Computed values

M06-SX gives Sc substituting for Ca in SrCaSi4 [P-3m1] (1 in 4) a D(E) averaged from about 0.4 eV below to about 0.4 eV above EF of 0.150 states/eV per atom.

HSE06 predicts that Si_Ge in Co2AlGe [P4/mmm] (1 in 8) has a D(E) averaged from about 0.4 eV below to about 0.4 eV above EF of 0.234 states/eV per atom.

r2SCAN gives V_In[0] (next to 3 In and 6 Ni) in RhNi5In3Sn3 [Pmm2] (24-atom cell) a mean outward displacement of first-shell atoms from the defect site of -0.053 Å and a maximum host-atom displacement Δr_max of 0.293 Å.

r2SCAN+D3(BJ)+SOC gives the (010) surface of La5RuSn2 [Pbam] (6.2 Å film) (remark: doubtful: it includes the strain energy of another functional's geometry) a specific surface energy of 1.01 J/m2.